Computed values

DFT-LDA run on tetragonal SrRu2PbO6 (space group P4/mmm), at 2 GPa finished: volume = 11.4 Å³/atom
MACE-MPA-0 (machine-learned potential) run on MgZnSn2O6 (space group R3) finished: bulk modulus = 147 GPa